Computed values

Sc2NiAs (Amm2), (010) surface, 3.7 Å film / HSE06 / calculated band gap 0.0 eV
KAg₃CdC₆N₆ (P312), neutral carbon monovacancy, 34-atom host supercell / HSE06 / mean outward shift of the defect site's first shell of neighbours -0.284 Å / largest shift of a host atom 0.914 Å
HfPd₄Zn₅ (101) (P4/mmm), d_slab = 9.1 Å / GGA-PBEsol / density of states within about 0.2 eV of the Fermi level 0.516 states/eV per atom
Mn₃Al₄ (I4/mmm), neutral aluminum monovacancy (next to 8 Al and 6 Mn), 35-atom host supercell / GGA-PBEsol / density of states within about 0.4 eV of the Fermi level 0.703 states/eV per atom / spin polarisation near the Fermi level -28.30 % / net spin moment of the cell 4.302 μB / largest spin moment on one atom 1.144 μB
K3ZrTa2O9 (P-3m1), neutral K vacancy (site 1 of 2), 45-atom cell / r²SCAN / mean outward shift of the defect site's first shell of neighbours 0.039 Å / largest shift of a host atom 0.048 Å
Sn₄S₅Te₃ (P3m1), neutral tin monovacancy (site 1 of 4), 36-atom supercell, referenced to the pure elements / r²SCAN+D3(BJ)+SOC (remark: doubtful: it includes the strain energy of another functional's geometry) / formation energy 5.0 eV
YZnFeO₆ (P312) / GGA-PBEsol / largest spin moment on one atom 2.015 μB
CuAl₃ (112̄0) (R3̄m), d_slab = 4.2 Å / HSE06 (remark: doubtful: it includes the strain energy of another functional's geometry) / surface energy 1.1 J/m2